Calculated properties

Q: What does r2SCAN give for ScRu2GeP (I4mm) (remark: without LO-TO splitting)?
A: The highest-frequency Γ mode without LO–TO splitting is 433 cm⁻¹.

Q: What does HSE06 give for NaK3Br4 (Cmmm)?
A: The theoretical band gap Eg is 5.46 eV.